Simulation summary

At the r2SCAN level, the (010) surface of CaLaNiCu (Amm2) (3.9 Å film) shows a work function Φ of 2.66 eV.